HfSnO4 (space group No. 88), under an applied pressure of 4 GPa by r2SCAN meta-GGA → electron effective mass 0.42 m_e
NbSiC2 (space group No. 156) by DFT-LDA → DOS within ~0.2 eV of E_F 0.391 states/eV per atom